Simulation summary

Within r²SCAN, the metal atom (of those within 4 Å) whose 1s level changes most at interstitial H (charge +1) in gallium zinc oxide (amorphous, 1 Ga per 2 Zn) (remark: such values missed their lab check; a learned potential made the glass; some sites include a lasting rearrangement of the glass) is found to have an absolute ⁶⁷Zn C_Q (mean of 17 sites where that metal is Zn) of 25.0 MHz, a min abs(C_Q) of ⁶⁷Zn over 17 sites where the atom is Zn of 7.7 MHz, a ⁶⁷Zn NMR quadrupolar coupling magnitude abs(C_Q), highest of 17 Zn sites of 50.1 MHz and a site-to-site variation in the absolute ⁶⁷Zn quadrupole coupling constant C_Q (1σ, 17 zinc sites) of 9.9 MHz.
C on O's site next to a vacancy of O in monoclinic HfO2 (P21/c) (on the O site with 3 Hf neighbours at a mean 2.08 Å and the O site with 3 Hf neighbours at a mean 2.08 Å, net spin 1 μB at charge +3 and 0 μB at charge +2, in a metastable form at charge +2) was studied in DD-r2SCAN (remark: it has rearranged away from the named sites; one charge is never the lowest (negative U); the host also self-traps holes; from an extrapolated curve; such barriers missed their lab check, and real ones can be far lower), where its ΔEb for hole capture, q = +2 (classical, from potential energy curves along the configuration coordinate) equals 0.90 eV.
Within r2SCAN on r2SCAN+rVV10 geometries, a surface Si atom (bonded to 2 Si and Ge, and to O of the adsorbate; 0.7 Å below the adsorbate-free surface's top heavy atom) beside intact adsorbed H2O2 on bare Si0.5Ge0.5(100), with buckled dimers (p(2×2)) (coverage 0.82 per nm²) (remark: one random arrangement of the alloy; at best metastable, as a reacted form is lower) is found to have a net Bader charge of the silicon atom in the ground state of 0.24 e and a QTAIM charge of Si in the presence of the core hole, including the hole's charge of -0.46 e.
The reaction RuCp2 → Ru(C5H5)* + C5H5* (dissociative adsorption) on bare Mo(110) (1.12 nm² cell) was studied in RPBE//r2SCAN+rVV10 (remark: not checked against measurements), where its reaction energy at the most stable site found, from separated reactants to product equals -2.03 eV.